First-principles data

bare monoclinic ZrO2(-111), Sn atom (bonded to 4 N, and to 2 O of the surface) of intact adsorbed Sn(NMe2)4, coverage 0.75 per nm²; PBEsol ΔSCF on r2SCAN+rVV10 geometries (remark: not checked against measurements); ΔE_B(Sn 3d5/2) relative to Sn bonded to 4 N in gas-phase TDMASn: -0.60 eV